Crystal; Symmetry; System; Functional; Result; lab value
Cs₂AgCrI₆; Fm-3m; -; r2SCAN+rVV10; "ρ_calc 5.21 g cm⁻³; energy above the lowest-energy combination of other phases 27 meV per atom; cohesive energy of the solid 2.75 eV/atom"; -
Zr2Ni7; C2/m; -; r²SCAN; "ρ_calc 8.67 g cm⁻³; energy above the lowest-energy combination of other phases -7 meV per atom; cohesive energy of the solid 5.29 eV/atom; DOS at the Fermi level 0.79 per eV per atom"; -
low cristobalite (SiO₂); -; -; PBE; "ρ_calc 2.18 g cm⁻³; energy above the lowest-energy combination of other phases -337 meV per atom; cohesive energy of the solid 6.38 eV/atom"; density 2.26 g/cm³ (cristobalite, X-ray density, phase in fly ash sintered at 1200 C, X-ray diffraction), cohesive energy 1855.3 kJ/mol (α-cristobalite, 298 K, enthalpy of atomisation from thermochemical data)
NaAgLuF5; Pm; -; r²SCAN; "ρ_calc 6.16 g cm⁻³; cohesive energy of the solid 4.77 eV/atom"; -
BaY₂F₈; C2/m; -; r²SCAN; "ρ_calc 5.04 g cm⁻³; cohesive energy of the solid 6.01 eV/atom"; density 4.97 g/cm³ (monoclinic, single crystal)
K₂CoMn₂S₄; C222; -; r²SCAN; "ρ_calc 3.04 g cm⁻³; energy above the lowest-energy combination of other phases 14 meV per atom; cohesive energy of the solid 3.88 eV/atom"; -
K2HgSn; Cmcm; -; r2SCAN+rVV10; "ρ_calc 4.53 g cm⁻³; energy above the lowest-energy combination of other phases -10 meV per atom; cohesive energy of the solid 1.83 eV/atom"; -
NiAl₂SiO₆; R3; -; r2SCAN+U; "ρ_calc 4.60 g cm⁻³; energy above the lowest-energy combination of other phases 85 meV per atom"; -
Th₃NiSi; Pmc2₁; -; r²SCAN; "ρ_calc 10.51 g cm⁻³; cohesive energy of the solid 5.85 eV/atom; DOS at the Fermi level 0.926 per eV per atom"; -
Na₃NiMn₂O₆; C2; -; PBE; "ρ_calc 4.40 g cm⁻³; cohesive energy of the solid 4.42 eV/atom"; -
buetschliite (K₂Ca(CO₃)₂); -; -; r²SCAN; "ρ_calc 2.63 g cm⁻³; energy above the lowest-energy combination of other phases -18 meV per atom; cohesive energy of the solid 5.45 eV/atom"; density 2.61 g/cm³ (bütschliite, X-ray density)
CaSO4; P3121; no spin; r²SCAN; "ρ_calc 3.01 g cm⁻³; cohesive energy of the solid 5.08 eV/atom"; CaSO4 (Cmcm): density 2.96 g/cm³ (anhydrous), cohesive energy 2887.8 kJ/mol (298 K, enthalpy of atomisation at 298.15 K)
Li₄CaS₃; P-43m; -; r2SCAN+rVV10; "ρ_calc 1.58 g cm⁻³; energy above the lowest-energy combination of other phases 459 meV per atom; cohesive energy of the solid 3.54 eV/atom"; -
Rb₄N₅(N₃)I₂; Amm2; -; r2SCAN+rVV10; "ρ_calc 3.50 g cm⁻³; cohesive energy of the solid 3.75 eV/atom"; -
KMnVO₄; I-4; -; r2SCAN+U; ρ_calc 2.65 g cm⁻³; -
Ca₂FeP₂; Ibam; -; r²SCAN; "ρ_calc 3.06 g cm⁻³; energy above the lowest-energy combination of other phases 17 meV per atom; cohesive energy of the solid 4.16 eV/atom"; -